[r²SCAN molecular dynamics] Si(100)(2×1) with H–Si–Si–H dimers after replacement of H by Br to a coverage of 1.7 × 10¹⁴ atoms/cm², recoil ejection of SiBr from the surface, outward momentum normal to the surface imparted to the entire SiBr moiety, attached via 3 Si–Si bonds with its Si lying 2.08 Å beneath the topmost atom, 1.18 nm² simulation cell, 0 K (remark: not checked against measurements): outward E_kin of Si after escape (estimate for 19.06 eV recoil) = 0.04 eV, estimated outward kinetic energy of the ejected SiBr after a recoil of 20.13 eV = 9.39 eV, estimated outward kinetic energy of the ejected SiBr after a recoil of 22.46 eV = 12.65 eV